Task: estimate the DFT-r2SCAN result for β-quartz silica (remark: doubtful: it includes the strain energy of another functional's geometry).
Answer: total-energy difference E − E_P1 -43.80 meV atom⁻¹

Task: estimate the Tersoff (force field) result for GeSi7 (Cm) (started as Cm).
Answer: total-energy difference E − E_P1 0.00 meV atom⁻¹

Task: estimate the PET-OMat-S (machine-learned potential) result for tungsten trioxide (Pm-3m) (remark: doubtful).
Answer: total-energy difference E − E_P1 -49.98 meV atom⁻¹